Simulation summary

BaCdAsF (space group P4/nmm) / HSE06 hybrid DFT / valence-band N$_v$*K* at the HSE06 level 2.7 / m$_h$* in the lightest direction (HSE06) 0.37 m0 / smallest HSE06 direct gap between the top two valence bands near the band edge 0.18 eV / assured N$_v$*K* for holes (HSE06) 2.7 / assured valence-band density of states effective mass at the HSE06 level 1.07 m0
Ti$_3$GeO$_7$ (space group P2$_1$/m) / r2SCAN meta-GGA / atomic volume 12 Å³/atom
Zn$_4$Ni$_5$Te$_3$O$_{18}$ (space group C2/c), neutral oxygen-site vacancy ($\mathrm{V_{O}}$), O-rich / r2SCAN+U / E$_f$ 3.0 eV
NiAs-type PdSb / r2SCAN meta-GGA / crystal density 9.17 g/cm3 / energy relative to the most stable decomposition products -33 meV atom⁻¹ / E$_{coh}$ per atom 3.74 eV atom⁻¹ / electronic density of states at the Fermi level N(E$_F$) 0.41 per eV per atom [lab value: density 9.37 g/cm³ (sudburyite, directly measured)]
AgGa$_2$AsSe$_2$ (space group Cc), carriers: holes / HSE06 with spin-orbit coupling where it matters, at 300 K / valence-band DOS effective mass m$_d$* from HSE06 0.69 m0
ThNi$_2$Zn$_9$(210) surface (space group I4$_1$/amd) / RPBE (remark: on (210), O next to Th, H to Ni and Th) / DFT-RPBE H$_2$O dissociation barrier relative to the adsorbed molecule 0.34 eV / transition-state energy E$_{TS}$ for dissociative adsorption of H$_2$O with the RPBE functional -0.31 eV / E$_{ads}$(dissociated H$_2$O, adjacent fragments, RPBE) -1.73 eV
Mn2ZnGa (space group P4/mmm), (111) surface / r2SCAN meta-GGA / work function 4.4 eV
Y7Ni4SbF32 (space group Cm) / r2SCAN+U (remark: the magnetic order is undecided) / site magnetic moment (max.) 1.74 Bohr magnetons / magnetization 0.00 T / lowest energy among non-FM spin configurations, referenced to FM -1 meV per magnetic atom
AgBO2 (space group Cc) / HSE06 hybrid DFT / enthalpy of formation -1.6 eV atom⁻¹
AcMnO3 (space group Pm-3m) / r2SCAN meta-GGA / bulk modulus 187 GPa
ZrGe$_7$Si$_{16}$S$_{48}$ (space group C2) / r2SCANh / net magnetization 0.0 μB/atom
MgBi$_2$ (space group C2/m) / r2SCAN+rVV10 / enthalpy of formation 0.0 eV atom⁻¹